Relaxed structures from a DFT study of cleavage through a sheet of interstitial H in the (111) plane of Si (Fd-3m); 7.8 H per nm² or 1 per primitive cell of the plane, neutral cell, cut between atomic planes 2.36 Å apart

They can include metastable forms, forms that only their symmetry keeps from distorting, and reference structures, such as a clean host or a free molecule. Many lattices were held, and may come from another functional. Learned potentials proposed many of the starting structures, and made any amorphous part.

A periodic cell of the crystal with a sheet of the guest (Si12H), relaxed in r2SCAN with its height free:
{"group": "P-3m1", "cell": {"a": 3.847, "c": 18.794}, "sites": [["H", "1a", 0, 0, 0], ["Si", "2c", 0, 0, 0.1867], ["Si", "2c", 0, 0, 0.3121], ["Si", "2d", "1/3", "2/3", 0.0206], ["Si", "2d", "1/3", "2/3", 0.1457], ["Si", "2d", "1/3", "2/3", 0.5209], ["Si", "2d", "1/3", "2/3", 0.6462]]}
